Ga3Nb3N8 (space group P-6) by HSE06@PBE → computed energy band gap 1.99 eV
rhombohedral GeGaSbTe4 (space group #160) by rev-vdW-DF2 → a 4.196 angstrom, unit-cell parameter c 39.79 angstrom, density ρ 6.359 g/cm3, average nearest-neighbor distance 2.922 angstrom, average interlayer spacing 13.26 angstrom
In2SeS (space group P-3m1) by PBE+D3(BJ) → hole effective mass (harmonic mean over directions) 0.185 mₑ, Voigt–Reuss–Hill shear modulus 15.12 GPa, Hill Young's modulus E_H 38.53 GPa, C11 67.25 GPa, C12 22.40 GPa
Al7GaTe4Se4 (space group R3m) by PET-OMat-S+D3(BJ) (machine-learned potential) → C44 8.03 GPa, largest normal-mode wavenumber at the simulation cell's Brillouin-zone center 437.7 cm^-1, ΔE_mix vs. R3m Al2TeSe and R3m Ga2TeSe 2.156 meV atom⁻¹